Calculated properties

| Crystal | Symmetry | System | Theory | Remark | Highest-frequency Γ mode without LO–TO splitting [cm-1] |
|---|---|---|---|---|---|
| Ga2BN3 | Imm2, no. 44 | - | MACE-MPA-0 (machine-learned potential) | without LO-TO splitting | 843 |
| LaPtGe2Si | I4mm, no. 107 | - | rev-vdW-DF2 | without LO-TO splitting | 354 |
| CoAl4Ni2Cu | P4mm, no. 99 | - | PET-OMat-S (machine-learned potential) | without LO-TO splitting | 366 |
| Li2CaPbCl6 | R3, no. 146 | - | PET-OMAD-S (machine-learned potential) | without LO-TO splitting | 274 |
| MnNi2Al | P4/mmm | - | GGA-PBEsol | without LO-TO splitting | 347 |
| Hf6AlGaP | P-6 | - | MACE-MPA-0 (machine-learned potential) | without LO-TO splitting | 280 |
| NbFe2Si | Fm-3m | - | GGA-PBEsol | without LO-TO splitting | 312 |
| Bi2SbS4 | Imma, no. 74 | - | GGA-PBEsol | without LO-TO splitting | 270 |
| Pt4In | Imma, no. 74 | - | GGA-PBEsol | without LO-TO splitting | 199 |
| LaFI2 | R3m, no. 160 | - | vdW-DF-cx | without LO-TO splitting | 269 |
| MgPb4Se4Te | I4mm, no. 107 | - | PET-OMat-S (machine-learned potential) | without LO-TO splitting | 257 |
| Cr7Sn | Pm-3, no. 200 | - | MACE-MPA-0 (machine-learned potential) | without LO-TO splitting | 268 |
| Bi2PbO5 | Cmc2_1, no. 36 | - | MACE-MPA-0 (machine-learned potential) | without LO-TO splitting | 599 |
| YAu3As2 | C2/m, no. 12 | - | PET-OMAD-S (machine-learned potential) | without LO-TO splitting | 208 |
| Mo3Pt12Al | P4/mmm, no. 123 | - | PET-OMat-S (machine-learned potential) | without LO-TO splitting | 233 |
| Zn2Cd3SeTe4 | Cm, no. 8 | - | PET-MAD-S 1.6 (machine-learned potential) | without LO-TO splitting | 196 |
| Ta3Co2Mo4 | P-3m1 | - | MACE-MPA-0 (machine-learned potential) | without LO-TO splitting | 176 |
| CsPo | P6_3/mmc, no. 194 | - | PET-MAD-S 1.6 (machine-learned potential) | without LO-TO splitting | 66 |
| CaPt3Si2 | P6/mmm, no. 191 | - | GGA-PBEsol | without LO-TO splitting | 400 |
| AgIn3Sb2Te2 | P-4m2, no. 115 | - | PET-MAD-S 1.6 (machine-learned potential) | without LO-TO splitting | 179 |
| matlockite-type BaFBr | P4/nmm, no. 129 | - | WC | without LO-TO splitting | 263 |
| Co2Ga2Se5 | P-3m1, no. 164 | - | DFT-LDA | doubtful; without LO-TO splitting | 300 |
| BaAgAl2 | R-3m | - | PET-OMat-S (machine-learned potential) | without LO-TO splitting | 256 |
| YScSi | I4/mmm | - | PET-OMat-S (machine-learned potential) | without LO-TO splitting | 265 |
| Cd2Hg2SeTe3 | P3m1, no. 156 | - | MACE-MPA-0 (machine-learned potential) | without LO-TO splitting | 158 |
| Cu4NiSn | C2, no. 5 | - | MACE-MPA-0 (machine-learned potential) | without LO-TO splitting | 232 |
| CrFe5Pd2 | I4/mmm, no. 139 | - | rVV10 | doubtful; without LO-TO splitting | 264 |
| MnFe8Pt3 | P2/m, no. 10 | - | r²SCAN | not the ground state; doubtful: it relaxed to a cell whose proportions differ from the given one's by over 8%; without LO-TO splitting | 290 |
| AlMnSb2O8 | Cmmm, no. 65 | - | PET-OMat-S (machine-learned potential) | without LO-TO splitting | 736 |
| Ca2Ni3P | R-3m, no. 166 | - | PET-OMat-S (machine-learned potential) | without LO-TO splitting | 251 |
| LaNiAl | P-6m2, no. 187 | - | optB88-vdW | without LO-TO splitting | 288 |
| methane | I-43m, no. 217 | at a pressure of 0.5 GPa | vdW-DF | without LO-TO splitting | 3050 |